Computed values

TPSS predicts that Bi3FeO in Pm-3m, No. 221 (remark: not the ground state) has a N(E) within ~0.2 eV of EF of 0.908 states/eV per atom and a highest spin magnetic moment among all atomic sites of 2.858 Bohr magnetons.
DFT-LDA gives ZrSSe in P63mc a computed minimum direct band gap of 1.059 eV.
r2SCAN meta-GGA gives ScIrGa2 in Cmcm, No. 63 a lowest zone-center optical phonon frequency (negative if imaginary) of 69.16 cm⁻¹.
MACE-MPA-0 (machine-learned potential) predicts that MgCrO2 in P4/mmm, No. 123 (remark: not the ground state) has a lowest zone-center optical phonon frequency (negative if imaginary) of 177.4 cm⁻¹.